{"compound": "Ta2NiRuSn2", "space_group": "I-42d", "method": "r²SCAN", "mean longitudinal optical phonon energy [meV]": 33}
{"compound": "K2AgP", "space_group": "Cmcm", "method": "r2SCAN+rVV10 and r2SCAN", "mean longitudinal optical phonon energy [meV]": 22}
{"compound": "BiIn2GaS6", "space_group": "P2_1/m", "method": "r2SCAN+rVV10 and r2SCAN", "mean longitudinal optical phonon energy [meV]": 29}
{"compound": "monoclinic NiP2", "space_group": "C2/c", "method": "r²SCAN", "mean longitudinal optical phonon energy [meV]": 36}
{"compound": "MgCN2", "space_group": "R-3m", "method": "r²SCAN", "mean longitudinal optical phonon energy [meV]": 71}
{"compound": "Al2SeS2", "space_group": "I4_1md", "method": "r2SCAN+rVV10 and r2SCAN", "mean longitudinal optical phonon energy [meV]": 45}
{"compound": "monoclinic GeP", "method": "r2SCAN+rVV10 and r2SCAN", "mean longitudinal optical phonon energy [meV]": 37}
{"compound": "YIn(AsO4)2", "space_group": "I-4m2", "method": "r²SCAN", "mean longitudinal optical phonon energy [meV]": 60}
{"compound": "Nb2O5", "space_group": "P2_1/m", "method": "r2SCAN+rVV10 and r2SCAN", "mean longitudinal optical phonon energy [meV]": 80}
{"compound": "Hf3ZrO8", "space_group": "P-1", "method": "r²SCAN", "mean longitudinal optical phonon energy [meV]": 81}
{"compound": "Sr3ErRhO6", "space_group": "R-3c", "method": "r²SCAN", "mean longitudinal optical phonon energy [meV]": 52}
{"compound": "double perovskite Sr2AlTaO6", "space_group": "Fm-3m", "method": "r²SCAN", "mean longitudinal optical phonon energy [meV]": 75}